First-principles data

With LDA, we obtain for an ultrathin sheet of monoclinic Bi₂S₃Sb₂Te₃ in Cm (1 layer) an ionization potential of 5.4 eV.
Calculations on the (11-20) surface of GaAlSbBi in R3m (9.0 Å film) with PBE yield an ionization potential of 4.4 eV.
Calculations on the (010) facet of orthorhombic tantala (Ta₂O₅) in Cmmm (6.5 Å film) with PBE0@PBE yield an ionization potential of 7.2 eV.
With HSE06@PBE, we obtain for the pyrite-type AlHO₂ (001) surface (7.1 Å film) an ionization potential of 8.2 eV.
Calculations on the tetragonal MoO₆RuSr₂ (100) surface in I4/m (11.2 Å film) with PBE yield an ionization potential of 4.0 eV.
With r2SCAN, we obtain for the orthorhombic perovskite sodium magnesium fluoride (001) surface (5.3 Å film) an ionization potential of 8.2 eV.
Calculations on the (001) facet of cubic rubidium fluoride (RbF) in Fm3̄m (10.9 Å film) with LDA yield an ionization potential of 6.1 eV.
With HSEsol, we obtain for the (11-20) surface of CuYOS in R3m (5.7 Å film) an ionization potential of 4.6 eV.
Calculations on the cubic strontium fluoride (111) surface in Fm3̄m (16.6 Å film) with PBEsol yield an ionization potential of 7.8 eV. When SrF2 (Fm-3m) is measured, the ionisation energy is 10.96 eV (printed as work function, Fermi energy plus half the gap).
With r2SCAN, we obtain for the hexagonal lanthanum chloride (0001) surface (8.7 Å film) an ionization potential of 7.5 eV.
With PBE+D3+SOC, we obtain for an ultrathin sheet of trigonal Ga₂SeTe in P3m1 (1 layer) (remark: doubtful) an ionization potential of 5.1 eV.
Calculations on the β-copper(II) pyrophosphate (110) surface (10.4 Å film) with PBE yield an ionization potential of 6.6 eV.
Calculations on the rhombohedral K₄P₂Zn (112̄0) surface in R3̄m (11.3 Å film) with PBE+D3 yield an ionization potential of 2.7 eV.
With PBE, we obtain for the (11-20) surface of InAlPAs in R3m (10.3 Å film) an ionization potential of 5.2 eV.
With HSE06, we obtain for the (001) surface of BiAsO4 in I41/a (11.6 Å film) an ionization potential of 8.2 eV.
Calculations on the monoclinic AsSSe₂Tl₃ (010) surface in Cm (4.8 Å film) with WC yield an ionization potential of 4.4 eV.